Calculated properties

- Ta4CoBe in I422, (101) surface, no spin: r²SCAN surface energy 2.9 J/m2